beta-MoMgO4, antimony atom occupying a molybdenum lattice site (site 2 of 2), 1 in every 4 substituted
functional: DFT (r2SCAN)
M_tot per cell: 1 μB
largest on-site spin moment: 0.329 μB

monoclinic ordered Ga0.875Al0.125P in Pm, neutral phosphorus-site vacancy (site 4 of 6), calculated in a cell of 32 atoms
functional: DFT (r2SCAN)
M_tot per cell: 1 μB
largest on-site spin moment: 0.159 μB

orthorhombic ordered Cd0.125Hg0.5Zn0.375Te in Cmm2, neutral native mercury interstitial, calculated in a cell of 32 atoms
functional: hybrid DFT (HSE06)
remark: doubtful
M_tot per cell: 0.250 μB
largest on-site spin moment: 0.074 μB

tetragonal InBa3Se4Cl in I4/mcm, neutral barium-site vacancy (9-fold site), calculated in a cell of 36 atoms
functional: DFT-LDA
remark: doubtful: the moment doesn't fit the electron count, so bands are partly filled on this k-mesh
M_tot per cell: 0.740 μB
largest on-site spin moment: 0.046 μB

monoclinic ordered Mg0.2Cd0.4Zn0.4O in Cm, iron atom occupying a zinc lattice site (site 2 of 2), 1 in every 6 substituted
functional: SOGGA11
remark: doubtful: the moment doesn't fit the electron count, so bands are partly filled on this k-mesh
M_tot per cell: 4.816 μB
largest on-site spin moment: 3.830 μB

trigonal Zr3Si5C8 in P3m1, arsenic atom occupying a carbon lattice site (site 5 of 8), 1 in every 24 substituted
functional: TASK
M_tot per cell: 1.006 μB
largest on-site spin moment: 0.268 μB

triclinic V4MgO10 in P-1, tungsten atom occupying a vanadium lattice site (4-fold site), 1 in every 8 substituted
functional: DFT (r2SCAN)
M_tot per cell: 5 μB
largest on-site spin moment: 1.165 μB

tetragonal LaVO4 in I41/amd, Ta substituting for La, 1 in 6
functional: TM
M_tot per cell: 2 μB
largest on-site spin moment: 0.804 μB